| formula | space group | system | theory | remark | result |
|---|---|---|---|---|---|
| Cu3Na2Ge4O12 | P-1 | - | LDA | not the ground state | largest spin moment on one atom 0.000 μB |
| Ba3Zn2Sn2Pb2 | Cm | - | PET-OMAD-S (machine-learned potential) | - | energy of formation -0.48 eV/atom |
| Cu2RbCs3As2 | Pm | barium-on-rubidium substitution (Ba_Rb), site fraction 1/4 | r2SCAN | - | substitution energy 0.11 eV |
| Cd4Hg3S6Se | R3m | neutral Cd vacancy (site 2 of 4), 42-atom cell | HSE06 | doubtful: the moment doesn't fit the electron count, so bands are partly filled on this k-mesh | calculated widest gap near the Fermi level 0.728 eV; calculated gap between filled and empty levels 0.000 eV; net spin moment of the cell 1 μB; largest spin moment on one atom 0.122 μB |
| Li3ClI2 | Imm2 | - | HSE06 | - | calculated band gap 5.16 eV |
| NiCoW2 (010) | C2/m | 4.2 Å thick layer | HSE06 | doubtful | work function 3.92 eV |
| Cu2AgLi3P2S8 | C2 | - | r2SCAN | - | energy of formation -0.73 eV/atom |
| GaMo4Se8 | I-4m2 | - | r2SCAN | doubtful: the cell's symmetry or starting geometry may have kept it from a lower structure | density of states within about 0.4 eV of the Fermi level 0.461 states/eV per atom; spin polarisation near the Fermi level -30.09 % |
| Pt3In2Sb | Cmcm | (010) surface, 10.6 Å film | HISS | - | calculated band gap 0.00 eV |
| TaNb2WS8 | Imm2 | - | rev-vdW-DF2 | - | density of states within about 0.4 eV of the Fermi level 0.573 states/eV per atom |
| NiCo8Zr3 | Cm | - | PBEsol | doubtful: it relaxed to a cell whose proportions differ from the given one's by over 8% | density of states within about 0.4 eV of the Fermi level 1.374 states/eV per atom; spin polarisation near the Fermi level -38.18 %; largest spin moment on one atom 1.017 μB |
| MoZrHfSi2 | Cmmm | - | OFR2 | - | density of states within about 0.4 eV of the Fermi level 0.374 states/eV per atom; energy of mixing from Hf2MoSi2 and Zr2MoSi2 in the P4/mbm structure 0.655 meV/atom |
| Zn2SiO4-II | - | silver-on-silicon substitution (Ag_Si), site fraction 1/8 | r2SCAN+D3(BJ) | - | substitution energy 12.48 eV |
| CuI3 | P-1 | neutral iodine-on-copper antisite (I_Cu), simulation box of 32 atoms | r2SCAN | - | mean outward shift of the defect site's first shell of neighbours 0.480 Å; largest shift of a host atom 1.011 Å |
| RuBiO4 | P21/c | (001) surface, 7.3 Å film | PBEsol+DMFT | - | calculated band gap 0.00 eV |
| Cu4NiZr | F-43m | - | r2SCAN+rVV10 | - | density of states within about 0.4 eV of the Fermi level 0.462 states/eV per atom |
| TiPdIn | P63/mmc | (10-10) surface, 12.0 Å film | PBEsol | - | work function 4.85 eV |
| ScI3 | R-3 | sheet, 2 layers | r2SCAN+D3(BJ) | - | electron affinity 4.08 eV |
| La8SbP3Te4 | R-3m | neutral lanthanum vacancy (V_La) (next to 2 P, 1 Sb and 3 Te), 32-atom supercell, referenced to the pure elements | MACE-MPA-0 (machine-learned potential) | - | defect formation energy 2.92 eV |
| TiTa2Nb5C4 | P3m1 | Sc substituting for Ti, 1 in 4 | r2SCAN | - | lattice constant a 3.121 Å; lattice constant c 19.92 Å; mean distance from the doped site to its 3 nearest neighbours 2.269 Å; change in volume per atom 0.736 % |
| Ta5Mo | C2/m | - | PET-OMat-S (machine-learned potential) | without LO-TO splitting | top optical phonon 192 cm-1 |
| Fe4Ni5 | Immm | (010) surface, 17.6 Å film | MACE-MPA-0 (machine-learned potential) | doubtful: a label or description may not fit the structure that was computed | surface energy 2.94 J/m2 |
| InIr4La2As3 | P-4m2 | neutral interstitial helium atom (He_i), simulation box of 30 atoms | r2SCAN | - | largest shift of a host atom 0.319 Å |
| AuPt5Mg6 | P2/m | - | SOGGA11 | - | density of states within about 0.4 eV of the Fermi level 0.239 states/eV per atom |